First-principles data

CdMgB4 (#51) by r2SCAN => power reflection coefficient at 589 nm 58.67 %, 589 nm refractive index 1.480, extinction coefficient at 589 nm 2.859, 193 nm refractive index 2.667, extinction coefficient at 193 nm 0.998
Ni2Mn3Cr (#38), +0.8% biaxial strain parallel to (001) by PBEsol => power reflection coefficient at 589 nm 72.38 %, 589 nm refractive index 3.787, extinction coefficient at 589 nm 5.649, 193 nm refractive index 0.901, extinction coefficient at 193 nm 2.180
N (#194) by r²SCAN+rVV10 => power reflection coefficient at 589 nm 2.474 %, 589 nm refractive index 1.373, extinction coefficient at 589 nm 0.000, 193 nm refractive index 1.492, extinction coefficient at 193 nm 0.000 [measured: N2 (solid): refractive index = 1.22 (at 488 nm, 60 K)]
Al3Zr2 (#43), -1% biaxial strain parallel to (001) by r2SCAN => power reflection coefficient at 589 nm 50.95 %, 589 nm refractive index 3.393, extinction coefficient at 589 nm 2.894, 193 nm refractive index 1.730, extinction coefficient at 193 nm 2.711
Mn2NiAl3 (P4/mmm) by r2SCAN => power reflection coefficient at 589 nm 48.96 %, 589 nm refractive index 2.655, extinction coefficient at 589 nm 2.729, 193 nm refractive index 1.849, extinction coefficient at 193 nm 2.443
Mg6Rh2Pt (P-3m1), -2% biaxial strain in the (0001) plane by r2SCAN => power reflection coefficient at 589 nm 56.82 %, 589 nm refractive index 2.219, extinction coefficient at 589 nm 3.193, 193 nm refractive index 1.002, extinction coefficient at 193 nm 1.662
cubic TiS2 (Fd-3m), +3.38% shear strain between [001] and [110] by PBEsol => power reflection coefficient at 589 nm 38.12 %, 589 nm refractive index 2.229, extinction coefficient at 589 nm 1.995, 193 nm refractive index 1.134, extinction coefficient at 193 nm 1.816 [measured: unstrained TiS2 (P-3m1): refractive index = 3.7]
Nb5Ta4Co (P4/mmm), on the lattice of Nb5Mo4Co by r2SCAN => power reflection coefficient at 589 nm 65.57 %, 589 nm refractive index 2.460, extinction coefficient at 589 nm 4.075, 193 nm refractive index 1.474, extinction coefficient at 193 nm 3.300
InV2 (#63) by PBEsol (remark: doubtful: the cells may differ in a second way, such as a distortion that only some of them made, so their differences needn't come from the stated change) => power reflection coefficient at 589 nm 57.67 %, 589 nm refractive index 3.821, 193 nm refractive index 1.465, extinction coefficient at 193 nm 2.428
NiPt5Mn4 (#123), at a pressure of 1.5 GPa by PBEsol (remark: doubtful) => power reflection coefficient at 589 nm 58.60 %, 589 nm refractive index 2.915, extinction coefficient at 589 nm 3.583, 193 nm refractive index 1.479, extinction coefficient at 193 nm 1.900
PbSn2ZnTe4 (Pmm2), at 1.5 GPa by TASK => power reflection coefficient at 589 nm 50.74 %, extinction coefficient at 589 nm 2.777, 193 nm refractive index 1.152, extinction coefficient at 193 nm 1.502
Mn3NbTi2 (#123) by SCAN => power reflection coefficient at 589 nm 56.24 %, 589 nm refractive index 5.156, extinction coefficient at 589 nm 3.039, 193 nm refractive index 0.737, extinction coefficient at 193 nm 2.709
InMg2SbO6 (#146), +2% strain applied along the [0001] axis by HSE06+BSE => power reflection coefficient at 589 nm 11.27 %, 589 nm refractive index 2.010
HgSe (#217) by r²SCAN+rVV10 => power reflection coefficient at 589 nm 27.67 %, 589 nm refractive index 3.001, extinction coefficient at 589 nm 0.767, 193 nm refractive index 2.010, extinction coefficient at 193 nm 1.224 [measured: HgSe (F-43m): refractive index = 3.46 (at 589 nm)]
VO2 (#60) by r2SCAN => power reflection coefficient at 589 nm 10.83 %, 589 nm refractive index 1.787, extinction coefficient at 589 nm 0.499, 193 nm refractive index 1.911, extinction coefficient at 193 nm 1.254 [measured: VO2 (P21/c): refractive index = 2.76 (at 3400 nm)]
AuSbAs (#198), at a pressure of 1 GPa by PBEsol => power reflection coefficient at 589 nm 62.55 %, 589 nm refractive index 3.793, extinction coefficient at 589 nm 4.188, 193 nm refractive index 1.099, extinction coefficient at 193 nm 2.052